Formula, System, Functional, Remark, ΔE_ads for the molecularly adsorbed state (negative = stable) [eV]
"methylated amorphous SiO₂ as a model for SiOCH, with 2.8 Si–CH₃ nm⁻² and 1.4 OH nm⁻²", "tetrakis(dimethylamido)hafnium adsorbed, supercell area of 1.45 nm²", ωB97M-V//r2SCAN+rVV10, not checked against measurements; one patch of a glass that a learned potential made; the slab may have a lower form, -1.37